Calculated properties

Ga<sub>2</sub>SeTe<sub>2</sub> (No. 9) by r2SCAN meta-GGA → cell length a 12.45 Å, b 7.106 Å, lattice constant c 7.970 Å, crystal density 5.188 g cm⁻³, average distance from each atom to its closest neighbor 2.474 Å, angle between the a and c axes of the conventional cell 120.7 deg
PdAg (No. 70) by r2SCAN meta-GGA → cell length a 5.657 Å, b 5.661 Å, lattice constant c 7.994 Å, crystal density 11.12 g cm⁻³, average distance from each atom to its closest neighbor 2.828 Å, average distance between Pd and its 12 nearest neighbours 2.828 Å
CsBr<sub>2</sub> (No. 12) by r2SCAN meta-GGA → cell length a 6.997 Å, b 6.996 Å, lattice constant c 11.62 Å, crystal density 3.581 g cm⁻³, average distance from each atom to its closest neighbor 3.017 Å, angle between the a and c axes of the conventional cell 107.4 deg
CaHOF (No. 160), +0.8% biaxial strain in the (0001) plane by r2SCAN meta-GGA → cell length a 3.605 Å, lattice constant c 14.76 Å, crystal density 2.283 g cm⁻³, average distance from each atom to its closest neighbor 1.526 Å, shortest H–X distance (X in the first shell) 0.969 Å, longest H bond length in the first coordination shell 0.969 Å
AlN (No. 136), +1% biaxial strain in the (110) plane by r2SCAN meta-GGA → cell length a 5.294 Å, lattice constant c 3.129 Å, crystal density 3.105 g cm⁻³, average distance from each atom to its closest neighbor 1.873 Å, shortest N–X distance (X in the first shell) 1.869 Å, longest N bond length in the first coordination shell 1.919 Å; vs experiment: unstrained AlN (point group 6mm, P63mc): density = 3.26 g/cm³
Pt<sub>2</sub>P<sub>3</sub>N (No. 4), -3% uniaxial strain along [010] by r2SCAN meta-GGA → cell length a 5.567 Å, b 5.371 Å, lattice constant c 5.603 Å, crystal density 9.856 g cm⁻³, average distance from each atom to its closest neighbor 2.023 Å, shortest Pt–X distance (X in the first shell) 2.269 Å
Mg<sub>5</sub>ZnO<sub>6</sub> (No. 115), at 1.5 GPa by r2SCAN meta-GGA → cell length a 5.548 Å, lattice constant c 5.539 Å, crystal density 2.755 g cm⁻³, average distance from each atom to its closest neighbor 1.956 Å, shortest Zn–X distance (X in the first shell) 1.979 Å, longest Zn bond length in the first coordination shell 1.979 Å
MgZr<sub>3</sub> (No. 139), +1.5% biaxial strain in the (001) plane by r2SCAN meta-GGA → cell length a 4.505 Å, lattice constant c 9.022 Å, crystal density 5.406 g cm⁻³, average distance from each atom to its closest neighbor 3.185 Å, shortest Mg–X distance (X in the first shell) 3.185 Å, longest Mg bond length in the first coordination shell 3.187 Å
In<sub>2</sub>Ga<sub>3</sub>BAs<sub>6</sub> (No. 25) by r2SCAN meta-GGA → cell length a 3.978 Å, b 3.978 Å, lattice constant c 17.36 Å, crystal density 5.436 g cm⁻³, average distance from each atom to its closest neighbor 2.434 Å
Rh4NiAu (P4/mmm) by r2SCAN meta-GGA → cell length a 2.716 Å, lattice constant c 11.27 Å, crystal density 13.33 g cm⁻³, average distance from each atom to its closest neighbor 2.616 Å
Ni5SbTe2 (I4/mmm) by r2SCAN+rVV10 → cell length a 3.773 Å, lattice constant c 18.99 Å, crystal density 8.235 g cm⁻³, average distance from each atom to its closest neighbor 2.505 Å, shortest Sb–X distance (X in the first shell) 2.567 Å, longest Sb bond length in the first coordination shell 2.668 Å
HfSiC<sub>2</sub> (No. 156), -0.5% uniaxial strain along [0001] by r2SCAN meta-GGA → cell length a 3.370 Å, lattice constant c 5.312 Å, crystal density 7.327 g cm⁻³, average distance from each atom to its closest neighbor 1.945 Å, shortest Hf–X distance (X in the first shell) 2.076 Å, longest Hf bond length in the first coordination shell 2.227 Å
ordered BeSe<sub>0.5</sub>Te<sub>0.5</sub> (No. 122) by r2SCAN meta-GGA → cell length a 5.413 Å, lattice constant c 10.81 Å, crystal density 4.709 g cm⁻³, average distance from each atom to its closest neighbor 2.303 Å, shortest Te–X distance (X in the first shell) 2.433 Å, longest Te bond length in the first coordination shell 2.433 Å
In<sub>6</sub>GaAs<sub>7</sub> (No. 160) by r2SCAN meta-GGA → cell length a 4.278 Å, lattice constant c 73.40 Å, crystal density 5.495 g cm⁻³, average distance from each atom to its closest neighbor 2.602 Å
Na<sub>2</sub>LaScSeS<sub>3</sub> (No. 6), +2% biaxial strain in the (010) plane by r2SCAN meta-GGA → cell length a 7.162 Å, b 3.996 Å, lattice constant c 7.233 Å, crystal density 3.455 g cm⁻³, average distance from each atom to its closest neighbor 2.773 Å, shortest Se–X distance (X in the first shell) 2.781 Å
Fe<sub>8</sub>Ga (No. 139) by r2SCAN meta-GGA → cell length a 8.507 Å, lattice constant c 2.979 Å, crystal density 7.958 g cm⁻³, average distance from each atom to its closest neighbor 2.476 Å
Rb<sub>2</sub>TeSOF<sub>4</sub> (No. 8) by r2SCAN meta-GGA → cell length a 11.38 Å, b 6.203 Å, lattice constant c 5.152 Å, crystal density 3.863 g cm⁻³, average distance from each atom to its closest neighbor 2.169 Å, angle between the a and c axes of the conventional cell 93.07 deg
ordered Cd<sub>0.25</sub>Zn<sub>0.75</sub>O (No. 115), -0.5% uniaxial strain along [001] by HSE06 hybrid DFT → cell length a 3.312 Å, lattice constant c 9.406 Å, crystal density 5.994 g cm⁻³, average distance from each atom to its closest neighbor 2.010 Å, shortest Zn–X distance (X in the first shell) 1.986 Å, longest Zn bond length in the first coordination shell 1.988 Å
RaMg2Se3 (Immm) by HSE06 hybrid DFT → cell length a 4.338 Å, b 5.510 Å, lattice constant c 13.65 Å, crystal density 5.207 g cm⁻³, average distance from each atom to its closest neighbor 2.756 Å, average distance between Se and its 2 nearest neighbours 2.617 Å
BaScAgS<sub>2</sub>Se (No. 63) by r2SCAN meta-GGA → cell length a 4.048 Å, b 13.87 Å, lattice constant c 10.27 Å, crystal density 4.991 g cm⁻³, average distance from each atom to its closest neighbor 2.642 Å, average distance between Se and its 4 nearest neighbours 2.691 Å
Cu<sub>2</sub>CdGeSe<sub>3</sub>Te (No. 8), +1% uniaxial strain along [010] by r2SCAN meta-GGA → cell length a 8.329 Å, b 8.380 Å, lattice constant c 6.947 Å, crystal density 5.733 g cm⁻³, average distance from each atom to its closest neighbor 2.466 Å, shortest Se–X distance (X in the first shell) 2.413 Å
Si<sub>2</sub>O<sub>3</sub> (No. 14) by r2SCAN meta-GGA (remark: doubtful: two programs disagree under PBEsol) → cell length a 8.563 Å
Si<sub>2</sub>CGe (No. 122) by r2SCAN meta-GGA → cell length a 4.971 Å, lattice constant c 9.643 Å, crystal density 3.925 g cm⁻³, average distance from each atom to its closest neighbor 2.049 Å, shortest Ge–X distance (X in the first shell) 2.352 Å, longest Ge bond length in the first coordination shell 2.352 Å
AgInSn<sub>2</sub> (No. 123) by r2SCAN meta-GGA → cell length a 3.303 Å, lattice constant c 8.928 Å, crystal density 7.845 g cm⁻³, average distance from each atom to its closest neighbor 3.118 Å